Computed values

At the HSE06 + one-dimensional multiphonon theory level, Sn on Zn's site next to interstitial H in wurtzite ZnO (P63mc) (net spin 1 μB at charge +2 and 0 μB at charge +1) (remark: one charge is never the lowest (negative U); the pair isn't bound at some charges; such values missed their lab check badly, and real capture can be far faster) shows a direct non-radiative multiphonon capture cross-section for holes at 150 K, defect initially in charge state +1 of 7.7e-19 cm², a direct non-radiative multiphonon capture cross-section for holes at 450 K, defect initially in charge state +1 of 1.1e-17 cm², a C_p (300 K, direct multiphonon capture, defect charge q = +1 before capture) of 4.4e-11 cm³/s and a local Arrhenius activation energy of the cross-section for capturing a hole at charge +1, near 300 K of 0.06 eV.